AB-type Rh-on-Rh(111) thermal ALD (A = Rh(acac)3, B = Al(CH₃)₃), doses: 10 Pa for 2 s then 100 Pa for 10 s, with 5 s purges, acac: acetylacetonate
functional: a mean-field microkinetic model on rev-vdW-DF2 (worse than guessing on published processes)
remark: this model missed its lab check; the model has no sink for the precursor's carbon, so any that stays limits growth; saturation is unsure, as dense layers rebuild the surface; the cycles deposit an excess of the co-reactant's metal, with solid C favoured; the co-reactant alone keeps depositing its own metal
net Rh atom uptake per ALD cycle at 400 °C: 0.00 atoms/nm²